First-principles data

When the band of the O-H stretch of weakly hydrogen-bonded OH bonded to Si (the higher in wavenumber of 2 such; 2 modes per cell) at the reacting site before the step O-SiMe3* + AlCl3 → O-AlCl2* + SiMe3Cl (earlier: SiMe3(NMe2) binds at O-H and loses NMe2 as HNMe2) on α-cristobalite SiO2(101) with 4.9 single silanols per nm² (1.6 nm² cell) is calculated with PBEsol, the mean internuclear distance r of the bonds taking part in the stretch is 0.980 Å.